With N12, we obtain for rutile NiF2 a largest single-site spin moment (m_max) of 1.576 Bohr magnetons. Measurements on it find an ordered moment of 2 μB (tetragonal, for Ni, 23 K).
With PBEsol, we obtain for a neutral Pd antisite on the Mo site in tetragonal MoPd4 [I4/m] (30-atom cell, Pd-rich) a formation enthalpy of -0.24 eV.
Calculations on hexagonal ScHfPt4In2 [P-6m2] with PBEsol yield a N(E) within ~0.4 eV of EF of 0.506 states/eV per atom.
With r2SCAN, we obtain for a (100) film of FePd2Cu (about 8 Å thick ({110} on the underlying tetragonal axes), with Ag for the outermost Cu) a net spin moment of 1.01 μB per atom.